Within HSE06+D3(BJ), Ge substituting for Ga (next to 1 In and 3 Se) in In4Ga2TeSe5 [P3m1] (1 in 6) is found to have a calculated width of the largest electronic gap close to E_F of 0.375 eV, a calculated HOMO-LUMO gap of 0.000 eV, a total magnetization of the cell of 1 Bohr magnetons and a maximum site-projected spin moment of 0.154 Bohr magnetons. Within r²SCAN, an Y2Pt4InGa(10-10) slab [P-3m1] (11.5 Å thick film) is found to have a mean nearest-neighbor separation of 2.683 angstrom, a vertical distance between the film's topmost and bottommost nuclei of 10.08 angstrom and a separation of the closest pair of atoms of 2.544 angstrom. Within GGA-PBEsol, a neutral gallium vacancy in In2GaTe2Se [I4mm] (30-atom cell, chemical potentials of the pure elements) is found to have an E_form of 0.21 eV. A neutral Sc interstitial in Mg2ScSbO6 [R3] (40-atom cell) was studied in GGA-PBEsol (remark: doubtful), where its calculated width of the largest electronic gap close to E_F equals 1.844 eV. Within GGA-PBEsol, a ZrTa2Fe3(110) slab [P4/mmm] (8.6 Å thick film) is found to have a magnetization M of 0.05 Bohr magnetons per atom. Iron incorporated on the nickel sublattice in CaNi2Cu4 [I4/mmm] (1-in-8 replacement) was studied in r²SCAN, where its average DOS within approximately ±0.4 eV of the Fermi level equals 0.551 states/eV per atom, its spin polarization ratio near the Fermi energy equals -18.86 %, its total magnetization of the cell equals 3.944 Bohr magnetons and its maximum site-projected spin moment equals 3.081 Bohr magnetons. Within PET-OMat-S (machine-learned potential), rhodium incorporated on the titanium sublattice in TiCoSi [P31m] (1-in-9 replacement) is found to have a substitutional energy of 0.46 eV. Within B1WC, a neutral cadmium-on-zinc antisite in CdZnO2 [P-4m2] (simulation box of 32 atoms) is found to have a calculated width of the largest electronic gap close to E_F of 1.156 eV and a calculated HOMO-LUMO gap of 1.156 eV. Within GGA-PBEsol, a Hf2Mo3Si4(010) slab [P21/c] (10.0 Å thick film) is found to have an average DOS within approximately ±0.2 eV of the Fermi level of 0.549 states/eV per atom. Within r²SCAN+D3(BJ), a two-dimensional (2D) nanosheet of Te2As2Se [R-3m] (number of layers: 2) is found to have an energy of cleavage of 0.36 J m-2. Within GGA-PBEsol, a Hg5Se2Te3(100) slab [I-4m2] (9.0 Å thick film) is found to have a surface formation energy of 0.17 J m-2. an Ag4Al5(100) slab [P-1] (4.0 Å thick film) was studied in r²SCAN, where its average DOS within approximately ±0.2 eV of the Fermi level equals 0.476 states/eV per atom. a Ta4MoVC6(110) slab [C2/m] (8.8 Å thick film) was studied in r²SCAN, where its E_vac − E_F equals 3.71 eV. Nickel incorporated on the rhodium sublattice (11-fold site) in SrRh6Sb3As [P-6m2] (1-in-18 replacement) was studied in LDA (remark: doubtful: it includes the strain energy of another functional's geometry), where its substitutional energy equals 0.66 eV. Bi2IBr5 [P1] was studied in HSE06+D3(BJ), where its calculated band gap equals 3.40 eV. Within r²SCAN, BeHgZn2S4 [R3m] is found to have an electron effective mass of 0.20 m0. Within r²SCAN+SOC, In7Te10 [R32] (remark: doubtful: it includes the strain energy of another functional's geometry) is found to have a formation energy per atom of -0.46 eV/atom. Within HSE, HfNb2TiO8 [Cmm2] is found to have an average DOS within approximately ±0.4 eV of the Fermi level of 0.035 states/eV per atom, a spin polarization ratio near the Fermi energy of 83.53 % and a maximum site-projected spin moment of 0.775 Bohr magnetons. Fe2Pt4Ni3 [C2/m] was studied in PET-OMat-S (machine-learned potential), where its bulk modulus K equals 204 GPa. Within HSE, Pb substituting for In (site 2 of 2) in In3BiTe4 [Pmmn] (1 in 12) is found to have an average DOS within approximately ±0.4 eV of the Fermi level of 0.391 states/eV per atom. MgSc6Cu5 [Cmmm] was studied in r²SCAN, where its average DOS within approximately ±0.4 eV of the Fermi level equals 0.754 states/eV per atom. Within GGA-PBEsol, the (0001) surface of Sr3MnN3 [P63/m] (13.0 Å film) (remark: doubtful) is found to have a magnetization M of 0.17 Bohr magnetons per atom. Ta5WTiC7 [R3m] was studied in r²SCAN, where its formation energy per atom equals -0.66 eV/atom. Within r²SCAN+rVV10, a two-dimensional (2D) nanosheet of Ni3GaTe2 [P63/mmc] (1 ML) is found to have a formation energy per atom of -0.25 eV/atom. A neutral tin vacancy (site 3 of 3) in Sr2Mg3GaSn4 [P-4m2] (30-atom cell, chemical potentials of the pure elements) was studied in r²SCAN+SOC (remark: doubtful: it includes the strain energy of another functional's geometry), where its E_form equals 1.53 eV. Within r²SCAN, a MnFe4Co(11-20) slab [P3m1] (3.6 Å thick film) (remark: doubtful: a missing or small moment may come from starting with too little spin, or none) is found to have an average DOS within approximately ±0.2 eV of the Fermi level of 1.746 states/eV per atom. Within r²SCAN, ScSb [P63/mmc] (remark: doubtful) is found to have an average DOS within approximately ±0.4 eV of the Fermi level of 0.175 states/eV per atom. Te substituting for As in Co3AsO8 [R-3m] (1 in 4) was studied in HSE (remark: doubtful: the cells may be in different spin or electronic states, so their differences needn't come from the stated change), where its substitutional energy equals -0.48 eV. CaRhN [P42/mmc] was studied in r²SCAN, where its lattice constant a equals 3.730 angstrom and its unit-cell parameter c equals 6.980 angstrom. Within r²SCAN, a neutral antimony vacancy in Sr2SbBr [R-3m] (28-atom cell, chemical potentials of the pure elements) (remark: doubtful) is found to have an E_form of 3.89 eV. Within HISS, Ba4Rh2AuZn [P-6m2] is found to have a calculated band gap of 0.00 eV. Bismuth incorporated on the sulfur sublattice (site 1 of 3) in BeLa3AlS7 [P63] (1-in-28 replacement) was studied in optB86b-vdW (remark: doubtful: it includes the strain energy of another functional's geometry), where its substitutional energy equals 4.69 eV.